Computed values

We ran r²SCAN on CdTe [F-43m] (in compression along [110], other stresses relaxed) (remark: past the first instability in r2SCAN) and found that its volume change (at 24% compressive strain) is -11.1 %. When ZnO [P6_3mc, no. 186] (wurtzite-type, uniaxial tensile stress ∥ [2-1-10] added to a fixed isotropic tension of 2 GPa, cell otherwise relaxed, stress and strain taken from the prestressed state) is calculated with r²SCAN, the volume change (at 1% tensile strain) is 0.3 %, the volume change (at 2.5% tensile strain) is 0.6 %, the volume change (at 5% tensile strain) is 1.1 %, the volume change (at 7.5% tensile strain) is 1.3 %, the volume change (at 10% tensile strain) is 1.4 % and the volume change (at 12.5% tensile strain) is 1.2 %. We ran GGA-PBEsol on CoFe [Pm-3m, no. 221] (tensile loading in the [111] direction, uniaxial stress state) (remark: past the first instability in PBEsol) and found that its volume change (at 35% tensile strain) is 16.5 %. When In2O3 [Ia-3, no. 206] (bixbyite structure, shear on (011) along [1-11], other stress components relaxed) is calculated with r²SCAN, the volume change (at 1.4% shear strain) is 0.0 %, the volume change (at 3.5% shear strain) is 0.0 %, the volume change (at 7% shear strain) is -0.1 %, the volume change (at 10.5% shear strain) is -0.2 %, the volume change (at 14% shear strain) is -0.3 % and the volume change (at 17.5% shear strain) is -0.4 %. When ordered Rh-for-Mo substitution (1 per 16 Mo sites) in Mo [Im-3m, no. 229] (Mo15Rh (Pm-3m), neutral cell, [100] uniaxial tension with lateral and shear stresses relaxed) is calculated with r²SCAN, the volume change (at 12.5% tensile strain) is 4.4 %, the volume change (at 13.8% tensile strain) is 4.4 % and the volume change (at 15% tensile strain) is 4.5 %. We ran r²SCAN on Ag3Sn [Pmmn] (D0a structure, axes b < c < a, in shear on (010) along [001], other stresses relaxed) and found that its volume change (at 1.4% shear strain) is 0.0 %, its volume change (at 3.5% shear strain) is 0.1 %, its volume change (at 7% shear strain) is 0.2 %, its volume change (at 8.8% shear strain) is 0.3 %, its volume change (at 9.6% shear strain) is 0.4 % and its volume change (at 10.5% shear strain) is 0.5 %. When ordered Ag-for-Ru substitution (1 per 16 Ru sites) in Ru [P6_3/mmc, no. 194] (P-6m2 Ru15Ag cell, zero net charge, [0001] tensile loading, transverse and shear stresses relaxed) is calculated with r²SCAN (remark: run without spin, though a magnetic state lies lower at the highest stress), the volume change (at 1% tensile strain) is 0.5 %, the volume change (at 2.5% tensile strain) is 1.3 %, the volume change (at 5% tensile strain) is 2.8 %, the volume change (at 7.5% tensile strain) is 4.3 %, the volume change (at 8.8% tensile strain) is 5.1 % and the volume change (at 10% tensile strain) is 5.8 %. We ran r²SCAN+rVV10 on C [P6_3/mmc, no. 194] (graphite-type structure, (10-10)[-12-10] shear, all other stress components relaxed) (remark: past the first instability in r2SCAN+rVV10) and found that its volume change (at 1.4% shear strain) is 0.0 %, its volume change (at 3.5% shear strain) is 0.0 %, its volume change (at 7% shear strain) is 0.1 %, its volume change (at 10.5% shear strain) is 0.2 %, its volume change (at 14% shear strain) is 0.5 % and its volume change (at 17.5% shear strain) is 0.4 %.